[DFT-r2SCAN] C3Si7 [Cm], +0.8% (001) biaxial strain: longest distance from C to its first shell of neighbours = 2.017 Å, strain normal to the (001) plane = -0.444 %
[r²SCAN+D3(BJ)] C4HN5 [P2_1/c], at 6 GPa: longest distance from C to its first shell of neighbours = 1.408 Å, change in volume = -19.14 %
[HSE06+D3] C4H12Cl2PtS2 [P2_1/c], at 0.5 GPa: longest distance from C to its first shell of neighbours = 1.089 Å, change in volume = -4.087 %
[r²SCAN+D3(BJ)] C8H4Cl2N2 [C2/c]: longest distance from C to its first shell of neighbours = 1.427 Å
[DFT-r2SCAN] CSi4 [Imm2], +3% biaxial strain in the (001) plane: longest distance from C to its first shell of neighbours = 2.068 Å, strain normal to the (001) plane = -2.125 %
[r²SCAN+D3(BJ)] C3Se8 [P-1], at 1 GPa: longest distance from C to its first shell of neighbours = 1.862 Å, change in volume = -5.667 %
[DFT-r2SCAN] NbHf3CN3 [Amm2]: longest distance from C to its first shell of neighbours = 2.255 Å
[HSE06+D3] CF4 phase II, at 6 GPa: longest distance from C to its first shell of neighbours = 1.321 Å, change in volume = -25.94 %